Calculated properties

r²SCAN+D3(BJ) run on C4H6Cl10Si4 (P-1), at 2 GPa finished: lowest optical-branch frequency at the BZ center (negative for an imaginary mode) = 57.25 cm^-1
PBEsol run on Ca4ZnPb2 (R-3m), on the lattice of Ca4HgPb2 finished: elastic stiffness constant C44 = 22.01 GPa, isotropic Poisson ratio (VRH) = 0.204, polycrystalline longitudinal sound velocity = 3.532 km/s, polycrystalline shear wave velocity = 2.155 km/s, Debye temperature derived from elastic moduli = 225.3 K
PBE0 run on BeCN2 (No. 122), +1.5% biaxial strain in the (001) plane, other dimensions held finished: computed energy gap = 6.68 eV
PET-OMat-S (machine-learned potential) run on UPt4Au (F-43m) finished: lowest optical-branch frequency at the BZ center (negative for an imaginary mode) = 30.86 cm^-1
HLE17 run on GeBiSbTe4, two-dimensional crystal, +2.4% biaxial strain in its plane (remark: doubtful) finished: CBM depth below vacuum = 6.33 eV
HSEsol run on Ca2SnSe4 (Cmmm) finished: computed energy gap = 1.13 eV
r²SCAN-L run on VLiNO (No. 59) finished: average DOS within approximately ±0.2 eV of the Fermi level = 0.363 states/eV per atom
mBJ run on SiN2 (Pa-3), -1.2% biaxial strain in the (001) plane finished: computed direct gap E_g,dir = 7.062 eV
r²SCAN+D3(BJ) run on Zn3InAlSe6 (R3), +3% biaxial strain in the (0001) plane, other dimensions held finished: conduction-band effective mass = 0.16 m_e
r²SCAN+rVV10 run on MnPtSe3S (Pm), spins up-up-down finished: average DOS within approximately ±0.4 eV of the Fermi level = 0.214 states/eV per atom, spin polarization near E_F = 19.31 %, highest spin moment of any atom = 3.324 Bohr magnetons, relative total energy (ferromagnetic start = 0) = 6.080 meV per Mn atom
PBEsol run on SrSiF (No. 166) (remark: without LO-TO splitting) finished: highest Γ-point phonon frequency = 408 cm^-1
r2SCAN run on Pt6CoMo (No. 123) (remark: not the ground state) finished: magnetic moment per atom = 0.00 μ_B/atom